First-principles data

| formula | space group | functional | result |
|---|---|---|---|
| SnGa5Y3O14 | P321 | r2SCAN | electrons per atom (filled shells, Sn 5s) 0.6; band centre from the valence band top (filled shells, Sn 5s) -5.92 eV; electrons per atom (filled shells, Sn 5p) 0.9; band centre from the valence band top (filled shells, Sn 5p) -3.38 eV; electrons per atom (filled shells, O 2p) 5.0; band centre from the valence band top (filled shells, O 2p) -1.83 eV |
| Zn6MgSr2 | P-3m1 | r2SCAN | electrons per atom (filled shells, Zn 3d) 10; band centre from the Fermi level (filled shells, Zn 3d) -7.40 eV |
| Al2Rh2NiCoTi2 | P-4m2 | r2SCAN | electrons per atom (filled shells, Rh 4d) 8.4; band centre from the Fermi level (filled shells, Rh 4d) -3.55 eV; electrons per atom (filled shells, Al 3p) 2.5; band centre from the Fermi level (filled shells, Al 3p) -3.68 eV |
| Al2ZnAu2Y | P-3m1 | r2SCAN | electrons per atom (filled shells, Al 3p) 2.7; band centre from the Fermi level (filled shells, Al 3p) -3.64 eV |